Crystal	Symmetry	Functional	Result	measured
cubic CrF₃ (chromium fluoride)	No. 227	r2SCAN+U shifted to the HSE06 gap	refractive index at long wavelengths 1.44; electronic permittivity 2.08; refractive index at 589 nm 1.46; Abbe number 50; onset of direct absorption at 1 per μm 5.55 eV; calculated onset above band gap 0.31 eV	CrF3 (R-3c): refractive index = 1.568 (at 589 nm, in the basal plane)
monoclinic Rb₃PuF₆ (rubidium plutonium fluoride)	No. 14	r2SCAN shifted to the HSE06 gap	refractive index at long wavelengths 1.44; electronic permittivity 2.08; refractive index at 589 nm 1.45; birefringence at long wavelengths 0.011; birefringence at 589 nm 0.012; Abbe number 73	-
monoclinic NaBrO₄·H₂O	No. 15	r2SCAN shifted to the HSE06 gap	refractive index at long wavelengths 1.58; electronic permittivity 2.48; refractive index at 589 nm 1.59; birefringence at long wavelengths 0.023; birefringence at 589 nm 0.023; Abbe number 51	-
LiNO3	R-3c	r2SCAN shifted to the HSE06 gap	refractive index at long wavelengths 1.68; electronic permittivity 2.81; refractive index at 589 nm 1.70; birefringence at long wavelengths 0.369; birefringence at 589 nm 0.395; Abbe number 39	refractive index = 1.435 (trigonal, at 589 nm, least principal value)
monoclinic AgSbSe₂F₆	No. 15	r2SCAN shifted to the HSE06 gap	refractive index at long wavelengths 1.83; electronic permittivity 3.35; refractive index at 589 nm 1.90; birefringence at long wavelengths 0.083; birefringence at 589 nm 0.091; Abbe number 15	-
rhombohedral PbZn(SO₄)₂	No. 148	r2SCAN shifted to the HSE06 gap with spin–orbit coupling	refractive index at long wavelengths 1.83; electronic permittivity 3.37; refractive index at 589 nm 1.86; birefringence at long wavelengths 0.033; birefringence at 589 nm 0.036; Abbe number 44	-
Mg3P2	Ia-3	r2SCAN shifted to the HSE06 gap	refractive index at long wavelengths 2.55; electronic permittivity 6.52; refractive index at 589 nm 2.76; onset of direct absorption at 1 per μm 3.16 eV; calculated onset above band gap 0.92 eV; onset of direct absorption at 10 per μm 3.63 eV	-
trigonal NaCaPuBr₆ (sodium calcium plutonium bromide)	No. 163	r2SCAN+rVV10 shifted to the HSE06 gap	refractive index at long wavelengths 1.73; electronic permittivity 2.98; refractive index at 589 nm 1.75; birefringence at long wavelengths 0.027; birefringence at 589 nm 0.030; Abbe number 42	-
monoclinic KAg(NO₃)₂	No. 15	r2SCAN shifted to the HSE06 gap	refractive index at long wavelengths 1.66; electronic permittivity 2.75; refractive index at 589 nm 1.69; birefringence at long wavelengths 0.313; birefringence at 589 nm 0.341; Abbe number 27	-
C16H24CoN6O12	P-1	r2SCAN+rVV10 shifted to the HSE06 gap	refractive index at long wavelengths 1.64; electronic permittivity 2.70; refractive index at 589 nm 1.67; birefringence at long wavelengths 0.315; birefringence at 589 nm 0.340; Abbe number 38	-
monoclinic SrCa₄O₅ (strontium calcium oxide)	No. 12	r2SCAN shifted to the HSE06 gap	refractive index at long wavelengths 1.82; electronic permittivity 3.31; refractive index at 589 nm 1.85; birefringence at long wavelengths 0.001; birefringence at 589 nm 0.000; Abbe number 42	-
monoclinic TlPaOBr₄	No. 12	r2SCAN+rVV10 shifted to the HSE06 gap	refractive index at long wavelengths 2.05; electronic permittivity 4.19; refractive index at 589 nm 2.12; birefringence at long wavelengths 0.132; birefringence at 589 nm 0.162; Abbe number 19	-
KFe3(SeO4)2(OH)6	R-3m	r2SCAN+U shifted to the HSE06 gap	refractive index at long wavelengths 1.81; electronic permittivity 3.28; refractive index at 589 nm 1.86; birefringence at long wavelengths 0.052; birefringence at 589 nm 0.067; Abbe number 23	-
triclinic Sr₃Ca₅Mn₅Ti₃O₂₄	No. 1	r2SCAN+U shifted to the HSE06 gap	refractive index at long wavelengths 2.44; electronic permittivity 5.94; refractive index at 589 nm 2.67; birefringence at long wavelengths 0.029; birefringence at 589 nm 0.072; onset of direct absorption at 1 per μm 2.49 eV	-
K2Mn(SO4)2·2H2O	P-1	r2SCAN+U shifted to the HSE06 gap	refractive index at long wavelengths 1.56; electronic permittivity 2.43; refractive index at 589 nm 1.57; birefringence at long wavelengths 0.020; birefringence at 589 nm 0.021; Abbe number 78	-
NH4ScF4	Pnma	r2SCAN+rVV10 shifted to the HSE06 gap	refractive index at long wavelengths 1.43; electronic permittivity 2.05; refractive index at 589 nm 1.44; birefringence at long wavelengths 0.028; birefringence at 589 nm 0.029; Abbe number 86	-
monoclinic PbMgI₄ (lead magnesium iodide)	No. 12	r2SCAN+rVV10 shifted to the HSE06 gap	refractive index at long wavelengths 2.28; electronic permittivity 5.22; refractive index at 589 nm 2.42; birefringence at long wavelengths 0.133; birefringence at 589 nm 0.168; Abbe number 12	-
monoclinic Au₂P₇ (gold phosphide)	No. 12	r2SCAN shifted to the HSE06 gap	refractive index at long wavelengths 3.71; electronic permittivity 13.8; refractive index at 589 nm 4.48; birefringence at long wavelengths 0.216; birefringence at 589 nm 0.352; onset of direct absorption at 1 per μm 1.50 eV	-
tetragonal K₂TiI₂Cl₄	No. 139	r2SCAN+rVV10 shifted to the HSE06 gap	refractive index at long wavelengths 2.05; electronic permittivity 4.20; refractive index at 589 nm 2.28; birefringence at long wavelengths 0.124; birefringence at 589 nm 0.193; onset of direct absorption at 1 per μm 2.49 eV	-
monoclinic K₂Fe₃(P₂O₇)₂·2H₂O	No. 14	r2SCAN+U shifted to the HSE06 gap	refractive index at long wavelengths 1.62; electronic permittivity 2.61; refractive index at 589 nm 1.63; birefringence at long wavelengths 0.013; birefringence at 589 nm 0.013; Abbe number 62	-
rhombohedral K₂TlScCl₆ (potassium thallium scandium chloride)	No. 146	r2SCAN+rVV10 shifted to the HSE06 gap	refractive index at long wavelengths 1.73; electronic permittivity 3.01; refractive index at 589 nm 1.77; birefringence at long wavelengths 0.014; birefringence at 589 nm 0.014; Abbe number 27	-
monoclinic Cs₃Pa₂UAs₆ (cesium protactinium uranium arsenide)	No. 12	r2SCAN+rVV10 shifted to the HSE06 gap	refractive index at long wavelengths 3.10; electronic permittivity 9.63; refractive index at 589 nm 3.74; birefringence at long wavelengths 0.640; birefringence at 589 nm 0.771; onset of direct absorption at 1 per μm 1.50 eV	-
trigonal Rb₃CaPb₂Cl₉ (rubidium calcium lead chloride)	No. 164	r2SCAN shifted to the HSE06 gap with spin–orbit coupling	refractive index at long wavelengths 1.79; electronic permittivity 3.21; refractive index at 589 nm 1.86; birefringence at long wavelengths 0.007; birefringence at 589 nm 0.007; Abbe number 15	-
rhombohedral K₂Pt(IO₃)₆	No. 148	r2SCAN shifted to the HSE06 gap	refractive index at long wavelengths 2.07; electronic permittivity 4.29; refractive index at 589 nm 2.14; birefringence at long wavelengths 0.049; birefringence at 589 nm 0.047; Abbe number 22	-